r2SCAN+SOC predicts that holes in CaB2S4 in Cccm has a 900 K Seebeck coefficient when doped to 1e+18 carriers per cubic centimeter of 709 μV/K, a 900 K Seebeck coefficient when doped to 1e+19 carriers per cubic centimeter of 511 μV/K, a 900 K Seebeck coefficient when doped to 1e+20 carriers per cubic centimeter of 314 μV/K and a 900 K Seebeck coefficient when doped to 1e+21 carriers per cubic centimeter of 133 μV/K.